BaCa2(AsO4)2 [R-3] by HSE06 -> energy of formation -2.34 eV per atom
La₂Bi₄Al₃Ir₃O₁₈ [P3̄], (101̄1) facet by r²SCAN (remark: perhaps lowered by a distortion) -> surface energy 1.27 J/m²
Ag₅BiF₈ [I4̄m2], (110) facet by r²SCAN -> ionization potential 5.94 eV
K₂CeO₃ [C2/m] by HSE06 -> calculated band gap 4.20 eV
LaCo2Si2 [P21/c], (011) surface, no spin by r²SCAN -> surface energy 1.52 J/m²
Ni₂CuGa [I4/mmm] by r²SCAN -> density 9.20 g/cm³, energy above competing phases -11 meV/atom, cohesive energy 4.27 eV/atom, states at Fermi level 0.30 per eV per atom
Ge3Ir2Te3 [R-3], interstitial H by r²SCAN -> volume that one added H atom takes up 5.7 Å³, change of the cell's net moment with one H atom added 0.00 μB
Bi₂SnTeO₈ [P1̄] by HSE06 -> net moment 0.00 μB per atom